We ran PET-MAD-S 1.6 (machine-learned potential) on triclinic AgAuLi$_{2}$P$_{4}$ (No. 1) and found that its formation energy is -0.34 eV atom⁻¹.
We ran vdW-DF2 on LiI (P63/mmc) and found that its formation energy is -1.50 eV atom⁻¹. As measured, LiI (cubic, Fm-3m) has a formation enthalpy of -270.3 kJ/mol (298 K).
When trigonal Cd$_{2}$Se$_{3}$Zn (No. 156) is calculated with r²SCAN, the B$_{0}$ is 55 GPa.
We ran PBEsol on Co7Sn (Fm-3m) (+0.8% uniaxial strain along [110]) and found that its E$_{strained}$ − E$_{unstrained}$ is 0.501 meV per atom and its uniaxial tensile stress (negative in compression) is 1.740 GPa.